DFT results

Crystal & Symmetry & System & Functional & Frequency below which heat is carried in 100 nm grains (50%) [cm-1] & Frequency below which heat is carried in 100 nm grains (90%) [cm-1] \\
\hline
Li$_{2}$BaSiO$_{4}$ & P6$_{3}$cm, hexagonal & 300 K & DFT-r2SCAN & 75 & 278 \\
CaMg(TeO$_{3}$)$_{2}$ & C2/c, monoclinic & 300 K & DFT-r2SCAN & 59 & 290 \\
ZnAlPSe & R3m & at 600 K & DFT-r2SCAN & 85 & 225 \\
LiTbO$_{2}$ & Pnma, orthorhombic & 300 K & DFT-r2SCAN & 80 & 224 \\
KDyS$_{2}$ & R$\bar{3}$m, rhombohedral & 300 K & r2SCAN+rVV10 & 76 & 139 \\
Sr2LaIrO6 & R-3 & at 300 K & DFT-r2SCAN & 69 & 316 \\
La$_{6}$Sb$_{4}$O$_{12}$Se$_{3}$ & Fd$\bar{3}$m, cubic & 300 K & DFT-r2SCAN & 36 & 135 \\
Sr2CaWO6 & P21/c & at 300 K & DFT-r2SCAN & 65 & 246 \\
SrGaSbO & P63mc & at 300 K & DFT-r2SCAN & 65 & 120 \\
Nb2O3 & C2/c & at 600 K & DFT-r2SCAN & 116 & 241 \\
GaVF$_{6}$ & R$\bar{3}$, rhombohedral & 600 K & r2SCAN+U & 91 & 353 \\
Na$_{2}$SeO$_{4}$ & Fddd, orthorhombic & 300 K & DFT-r2SCAN & 59 & 180 \\
Ca2V3O8 & C2/m & at 300 K & r2SCAN+U & 89 & 243 \\
Y$_{2}$Si$_{4}$CN$_{6}$ & P2$_{1}$/c, monoclinic & 600 K & DFT-r2SCAN & 171 & 614 \\
RuOF$_{3}$ & P2$_{1}$2$_{1}$2$_{1}$, orthorhombic & 300 K & DFT-r2SCAN & 68 & 280 \\
BaZn(SO$_{4}$)$_{2}$ & P$\bar{3}$, trigonal & 300 K & DFT-r2SCAN & 64 & 176 \\